DFT results

crystal & space group & functional & remark & S-wave velocity of the polycrystalline material [km s⁻¹] & Debye temperature from elastic constants [K] \\
\hline
Cs2BaCdHgS4 & Cm & PET-OMAD-S (machine-learned potential) & - & 1.541 & 162.3 \\
CoFe$_{5}$Rh$_{2}$ & I4/mmm, #139 & DFT-PBEsol & - & 3.269 & 472.6 \\
Fe2Rh3Cu & P-3m1 & DFT (r2SCAN) & - & 2.913 & 411.5 \\
AgCuP$_{6}$Si$_{4}$ & Cm, #8 & SevenNet-l3i5 (machine-learned potential) & - & 3.003 & 378.2 \\
BeZnCd2SeTe3 & Cm & PET-OMAD-S (machine-learned potential) & - & 1.840 & 202.4 \\
ordered Sn$_{0.25}$Ge$_{0.5}$Si$_{0.25}$SeS & P2, #3 & DFT-PBEsol & - & 1.743 & 194.6 \\
C$_{16}$N$_{8}$H$_{48}$BrCl$_{3}$ & P1, #1 & DFT-PBEsol & doubtful: the cell isn't fully relaxed & 1.963 & 316.9 \\
ordered In$_{0.25}$Al$_{0.75}$P$_{0.5}$Sb$_{0.5}$ & Cm, #8 & DFT (r2SCAN) & - & 3.013 & 336.5 \\